Simulation summary

crystal	system	method	remark	result
α-quartz SiO2	interstitial H atom neighboring an interstitial F atom, charge +1, spin 1/2, about C1 symmetry, nucleus: H with 1 O at 1.01 Å, part of the defect, 4.11 Å from the atom with the most spin	DD-PBE0 on HSE06 geometries	HSE06, which gave the structure, may spread the hole too far	¹H isotropic hyperfine coupling constant 0.47 MHz; ¹H anisotropic hyperfine constant b (A∥ = a + 2b) 1.09 MHz; N↑ − N↓ in the atom's Voronoi cell 0.000 electrons
gaseous MoH(CO)5	name: pentacarbonylhydridomolybdenum	r2SCAN-D4//ωB97X-D3(BJ)	not checked against measurements	VIE 8.46 eV; adiabatic ionisation energy 7.47 eV; vertical electron affinity 2.77 eV; EA_ad 3.31 eV; vertical detachment energy of the anion 3.70 eV
bare (-111) surface of monoclinic ZrO2	etch step HBr(g) → Br (on 1 Zr) + H (on 1 O) (HBr splitting its H-Br bond, starting over Zr and O), periodic surface cell, 1.33 nm² in area	r2SCAN+rVV10	-	ZPE(product) − ZPE(separated reactants) 0.15 eV
θ-CuAl2 asymmetric 31° (-5 -3 4)/(-3 2 1) GB with interstitial O	rank 46 among 88 sites, lowest MLIP energy first, solute density 0.91 nm⁻²	r2SCAN + Landauer transport	this method missed its lab check on pure metals' clean boundaries	solute-induced increase in specific grain boundary resistance 0.083 fΩ m²; specific resistance 1.08 fΩ m²; mean electron reflectivity seen from the (-5 -3 4) grain 51.4 %; mean electron reflectivity seen from the (-3 2 1) grain 49.9 %; areal Landauer conductance 0.4676 ×10¹⁵ S/m²